Crystal	Space group	Case	Functional	Work function [eV]
In3AsSb2	C2/m	(010) slab, 8.9 Å thick film	DFT-r2SCAN	4.35
Y3NbRu4	P4/mmm	(110) slab, 11.6 Å thick film	HISS	3.61
Sc6Zr2O	C2/m	(100) slab, 17.4 Å thick film	DFT-HSE06	3.39
Sr2Ca2Bi2S	I4/mmm	(100) slab, 12.9 Å thick film	WC	2.67
Ru5Ir4	I4/mmm	(100) surface, 8.0 Å film	DFT-r2SCAN	4.43
BaCaLa	P4/nmm	(100) slab, 7.8 Å thick film	r2SCAN+SOC	2.58
AuCoS2	R-3m	(10-10) slab, 5.7 Å thick film	mTASK	4.88
Pt4NiAu	P4/mmm	(110) slab, 7.8 Å thick film	DFT-r2SCAN	5.42